{"formula": "Co2AsPO8", "sg": "P-1", "xc": "r2SCAN+rVV10", "mixing energy relative to CoAsO4 and CoPO4 in the C2/m structure [meV per atom]": 5.690}